tetragonal Fe3Ni2 (space group P4/mmm), +1.5% equibiaxial strain in (100)
functional: DFT-PBE
volume: 12 Å³/atom

CsAg3O2 (space group P-3m1)
functional: GW (G0W0@PBE)
calculated band gap: 2.7 eV